DFT results

| compound | case | method | remark | result |
|---|---|---|---|---|
| α-cristobalite SiO2(101) with 4.9 Si-H per nm² | etch step (*O)3SiH + H2O(g) → (*O)3Si(OH) + H2(g) (H2O replacing H), simulation cell of 1.63 nm² | HSE06-D3(BJ)//r2SCAN+rVV10 | r2SCAN+rVV10 missed its lab check on barriers | activation energy from the adsorbed state 1.64 eV; barrier height relative to the separated reactants 1.44 eV; reverse barrier from the adsorbed products 2.45 eV; max(E_later − E_earlier) over all pairs of states on the reaction pathway, desorption included 1.64 eV |
| Si(001)-(2×1)-H surface with the in-plane lattice strained +1.5% from its unstrained value | reaction SiH4(g) + H* → SiH3* + H2(g) (exchange with a surface group; the molecule's Si atom gives one of its own H atoms to the leaving group, and takes the surface's) at a surface Si atom, A = 2.44 nm² per surface cell | rev-vdW-DF2//r2SCAN+rVV10 | not checked against measurements | activation energy from the adsorbed state 2.31 eV; transition state energy with respect to the isolated reactants 2.09 eV; reverse barrier from the adsorbed products 2.33 eV; max(Ej − Ei) over all states i and later states j of the reaction path, including the desorbed state 2.31 eV |